DFT results

DFT (PBEsol) gives In3AlP2As2 (space group Amm2) (+0.5% uniaxial strain along [001]) a mean atomic volume of 25.4 A^3/atom.